Within HSEsol, triclinic C18H12N2S2 in P-1, #2 (at 8 GPa) is found to have a computed band gap of 0.00 eV.